transition-state theory with Eckart tunneling on PBE0-D3(BJ)//ωB97X-D3(BJ) predicts that the gas-phase silylation reaction HfI4 + SiH2Cl2 → Hf(SiHCl2)I3 + HI (remark: not checked against measurements) has a log₁₀[k_∞(100 °C)/(cm³ molec⁻¹ s⁻¹)] of -36.9, a log₁₀[k_∞(200 °C)/(cm³ molec⁻¹ s⁻¹)] of -32.1, a log₁₀[k_∞(300 °C)/(cm³ molec⁻¹ s⁻¹)] of -29.0 and a log₁₀[k_∞(400 °C)/(cm³ molec⁻¹ s⁻¹)] of -26.7.